HSE06 ΔSCF on r2SCAN geometries predicts that a Ga atom (neighbours O at 1.83, 1.85 and 1.95 Å; H at 1.52 Å; nearest metal Ga at 2.72 Å; 1.52 Å from the defect) at an O vacancy holding one H (charge -1; as H on metal; the missing O was bonded to 3 Ga; nearest metals Ga at 1.6 Å, Ga at 1.7 Å, Ga at 2.2 Å, Zn at 3.3 Å and Ga at 3.5 Å) in amorphous ternary oxide containing gallium and zinc in a mole ratio of 2 to 1 (remark: not checked against measurements; a learned potential made the glass; metals trap two of the electrons; without the cell's charged background, about 0.2 eV higher per unit of positive charge) has an EB(Ga 2p) − ⟨EB(Ga 2p, defect-free film)⟩ of -0.55 eV.
HSE06 ΔSCF on r2SCAN geometries predicts that a Ga atom (neighbours O at 1.87, 1.88, 2.00 and 2.08 Å; H at 1.77 Å; nearest metal Ga at 2.87 Å; 1.77 Å from the defect) at an O vacancy holding two H (charge +2; as one H on metal and a hydroxyl; the missing O was bonded to 3 Ga; nearest metals Ga at 1.8 Å, Ga at 1.8 Å, Ga at 2.3 Å, Ga at 2.9 Å and Ga at 3.3 Å) in Ga₂O₃ (amorphous) (remark: not checked against measurements; a learned potential made the glass; without the cell's charged background, about 0.2 eV higher per unit of positive charge) has an EB(Ga 2p) − ⟨EB(Ga 2p, defect-free film)⟩ of 0.67 eV.